Computed values

solid Cr(C5H5)(allyl)(CO)2, molecular crystal, sp. gr. P21/c, Z_prim = 8, one ordered configuration of the disordered crystal by rev-vdW-DF2 → mean Cr-C bond length 2.117 Å, shortest intermolecular O-H contact 2.29 Å, shortest intermolecular C-H contact 2.57 Å, shortest intermolecular C-C contact 3.21 Å, shortest intermolecular Cr-C contact 4.37 Å